Calculated properties

PBEsol run on zinc cadmium hafnium oxide ZnCdHfO₄ [Amm2] (remark: doubtful: the cell and its end members may not have kept one structure) finished: mixing energy relative to Zn₂HfO₄ and Cd₂HfO₄ in the Cmmm structure = 34.63 meV/atom